First-principles data

When Na2TaNbO6 (P4/m) is calculated with GGA-PBE (remark: doubtful), the electron effective mass is 0.43 electron masses. When In3NSb2 (Immm) is calculated with DFT-LDA, the volume is 22.4 Å³ per atom. We ran GGA-PBE on Pt2NCl (P42) (under biaxial strain of +1.5% in the (001) plane) (remark: doubtful) and found that its mean in-plane stress, positive in tension is 1.704 GPa. We ran GGA-PBEsol on Mn6RuPd (P-6m2) (under biaxial strain of +0.75% in the (0001) plane) and found that its strain normal to the (0001) plane is -0.497 %. When Ga2AlAs2Sb (I-4m2) (under biaxial strain of -0.5% in the (001) plane) is calculated with GGA-PBE, the energy relative to the unstrained cell is 0.418 meV/atom and the mean in-plane stress, positive in tension is -0.488 GPa. When ordered PbHf0.5Zr0.5O3 (Fm-3m) is calculated with GGA-PBE (remark: without LO-TO splitting), the highest zone-center phonon is 811 cm⁻¹. We ran GGA-PBE on ordered Zr0.8Ti0.2N (C2/m) (under biaxial strain of +3% in the (001) plane) and found that its calculated band gap is 0.00 eV. When Na4GdSn6 (P63/mmc) is calculated with PBE+U, the largest spin moment on one atom is 7.040 μB. We ran GLLB-SC on SiO2 (C2/c) (-4.5% uniaxial strain along [010]) and found that its electron effective mass is 0.57 electron masses. As measured, SiO2 (amorphous) has an electron mass of 0.5 m_e (film, tunnelling effective mass, thermally grown thin oxide, Fowler-Nordheim tunnelling). We ran HSE on ordered Ga0.5In0.5P0.5Sb0.5 (R3m) (+1.6% [0001] uniaxial strain) and found that its calculated smallest direct gap is 0.672 eV. We ran GGA-PBE on ZrVH4 (C2/m) (using the ZrTiH4 cell parameters) (remark: doubtful) and found that its spin polarisation near the Fermi level is 28.18 %. We ran GGA-PBE on a two-dimensional structure of ordered Hf0.5Zr0.5Se2 and found that its hole mass (harmonic mean over directions) is 0.167 m_e. We ran PET-OMat-S (machine-learned potential) on FeNiTi2O6 (R3) (remark: without LO-TO splitting) and found that its highest zone-center phonon is 675 cm⁻¹. When L12 TiPd3 (Pm-3m) is calculated with PET-OMat-S (machine-learned potential), the bulk modulus is 168 GPa. We ran PET-OMat-S (machine-learned potential) on YGaAl4N6 (Cm) (under biaxial strain of +1% in the (001) plane) and found that its volume is 12.1 Å³ per atom. When corundum-type Ti2O3 (R-3c) (+1% biaxial strain in the (10-10) plane) is calculated with MACE-MPA-0 (machine-learned potential), the energy relative to the unstrained cell is 1.352 meV/atom and the mean in-plane stress, positive in tension is 2.108 GPa. When NaLiNi2O4 (Imma) is calculated with r²SCAN, the largest spin moment on one atom is 1.550 μB. We ran GGA-PBEsol on YScAlN3 (C2/c) and found that its density is 4.892 g/cm³, its mean distance to the nearest neighbour is 2.138 Å, its lattice constant a is 5.535 Å, its lattice constant b is 9.562 Å, its lattice constant c is 5.545 Å and its β of the conventional cell is 110.2 °. We ran rev-vdW-DF2 on SrZn2N2 (P2/m) (-0.8% [100] uniaxial strain) and found that its density of states within about 0.2 eV of the Fermi level is 0.209 states/eV per atom, its energy relative to the unstrained cell is 0.193 meV/atom and its uniaxial stress, positive in tension is -0.738 GPa. We ran MACE-MPA-0 (machine-learned potential) on HfVRuN3 (P3m1) (at a pressure of 4.5 GPa) and found that its volume is 10.0 Å³ per atom. When KF (Fm-3m) (at a pressure of 5 GPa) is calculated with r²SCAN, the electron effective mass is 0.53 electron masses. We ran GGA-PBE on a sheet of RuBr3 and found that its lowest optical phonon at the zone centre (negative if imaginary) is 59.81 cm⁻¹. We ran PW91 on Cs2AuInBr6 (Fm-3m) (at 1.5 GPa) and found that its calculated band gap is 0.00 eV. We ran WC on LiScRu2O6 (I-42m) and found that its volume is 10.8 Å³ per atom. When InGa2N3 (R3) (under biaxial strain of -1.2% in the (0001) plane) is calculated with GGA-PBE, the hole mass (harmonic mean over directions) is 0.256 m_e, the energy relative to the unstrained cell is 4.051 meV/atom and the mean in-plane stress, positive in tension is -4.024 GPa. We ran GGA-PBEsol on SrSnSe3 (P63/mmc) (on the lattice of SrSnS3) and found that its mean distance to the nearest neighbour is 2.794 Å and its mean distance from the Se site to its 2 nearest neighbours is 2.653 Å. We ran LAK on ordered Sn0.5Ge0.25Si0.25 (P3m1) and found that its volume is 29.4 Å³ per atom. We ran GGA-PBEsol on Lu2CoIn3 (P63/mmc) (+2.4% [0001] uniaxial strain) and found that its mean transverse strain is -0.558 %. We ran HSE06@PBE on InGaAl2N4 (I-42m) and found that its calculated band gap is 2.93 eV. We ran DFT-LDA on ScIn2Sb2As (P-6m2) (remark: doubtful) and found that its density of states within about 0.2 eV of the Fermi level is 0.099 states/eV per atom. When a two-dimensional structure of GeO is calculated with GGA-PBEsol, the electron affinity is 3.50 eV. We ran r²SCAN on PdAuAgIn (R-3m) and found that its density of states within about 0.2 eV of the Fermi level is 0.294 states/eV per atom.